Computed values

compound, case, functional, remark, result
gaseous WF5(OH), name: pentafluoro(hydroxo)tungsten, ωB97M-V without VV10//ωB97X-D3(BJ), -, permanent electric dipole moment 3.36 D
gaseous WSF2, name: difluorosulfidotungsten, ωB97M-V without VV10//ωB97X-D3(BJ), -, permanent electric dipole moment 0.79 D
gaseous Ir((CH3)3CNH)F5, -, ωB97X-D3(BJ), spin-contaminated, magnitude of the dipole moment 9.10 D
gaseous AuCl(CNMe), CNMe: methyl isocyanide, PBE0-D3(BJ), -, total dipole moment 9.58 D; energy of the highest occupied molecular orbital -7.33 eV; theoretical H-L gap 6.19 eV; zero-point correction 128.8 kJ mol⁻¹; standard-state entropy at 298 K 343 J/(mol K); ω of the strongest IR band (harmonic) 2341 cm⁻¹
gaseous Ru(OSi(OH)3)(EtCp), -, ωB97X-D3(BJ), -, magnitude of the dipole moment 1.57 D
gaseous FeF(CO)2, name: dicarbonylfluoroiron, ωB97M-V without VV10//ωB97X-D3(BJ), a ground state's spin is unsure, permanent electric dipole moment 3.67 D
gaseous InCl2(SH), -, PBE0-D3(BJ), -, total dipole moment 1.69 D; energy of the highest occupied molecular orbital -8.30 eV; theoretical H-L gap 5.78 eV; zero-point correction 30.0 kJ mol⁻¹; standard-state entropy at 298 K 361 J/(mol K); ω of the strongest IR band (harmonic) 386 cm⁻¹
gaseous Hf(vinyl)(NMe2)3, -, PBE0-D3(BJ), -, total dipole moment 1.41 D; energy of the highest occupied molecular orbital -6.09 eV; theoretical H-L gap 5.73 eV; zero-point correction 747.3 kJ mol⁻¹; standard-state entropy at 298 K 599 J/(mol K); ω of the strongest IR band (harmonic) 2970 cm⁻¹
gaseous CuCp(PF3), name: (cyclopentadienyl)(trifluorophosphine)copper, ωB97M-V without VV10//ωB97X-D3(BJ), -, permanent electric dipole moment 0.61 D
gaseous GeCl(NMe2)2, name: chlorobis(dimethylamido)germanium, ωB97M-V without VV10//ωB97X-D3(BJ), -, permanent electric dipole moment 2.60 D
gaseous BiH2(NEt2), -, PBE0-D3(BJ), -, total dipole moment 0.89 D; energy of the highest occupied molecular orbital -6.04 eV; theoretical H-L gap 5.35 eV; zero-point correction 396.6 kJ mol⁻¹; standard-state entropy at 298 K 408 J/(mol K); ω of the strongest IR band (harmonic) 1747 cm⁻¹
an isolated pair of neutral Cu and La atoms, "lowest electronic state found, positive if the La end is positive", scalar-relativistic r2SCAN, -, dipole moment at a separation of 2.2 Å 3.51 D
gaseous Mo(OSi(NH2)3)F5, -, ωB97X-D3(BJ), -, magnitude of the dipole moment 6.13 D
isolated N⁰–Ar⁰ atom pair, "sign convention: + for a positive Ar end, state: lowest found", scalar-relativistic r2SCAN, -, dipole moment at a separation of 0.1 Å 2.90 D; dipole moment at a separation of 0.125 Å 2.53 D; dipole moment at a separation of 0.15 Å 2.13 D; dipole moment at a separation of 0.2 Å 1.57 D; dipole moment at a separation of 0.25 Å 1.29 D; dipole moment at a separation of 0.3 Å 1.10 D
gaseous SbClBr, name: bromochloroantimony, ωB97M-V without VV10//ωB97X-D3(BJ), -, permanent electric dipole moment 2.34 D
gaseous Mo(CO)4(N2), name: tetracarbonyl(dinitrogen)molybdenum, ωB97M-V without VV10//ωB97X-D3(BJ), -, permanent electric dipole moment 3.74 D